We ran r2SCAN meta-GGA on a v(Ga)-H(i) pair in zinc-blende GaP (space group F-43m) (charge -2, C3v symmetry, local vibrational mode: the highest of 3, mainly a stretch of P-H) and found that its anharmonic fundamental frequency in the independent-mode approximation is 2209 cm^-1, its first-overtone band position including anharmonicity is 4284 cm^-1, its ν_anh(0→1) with D replacing H is 1613 cm^-1, its frequency ratio r = ω_H/ωD including anharmonicity is 1.370 and its relative anharmonic correction to the harmonic frequency is -5.4 %.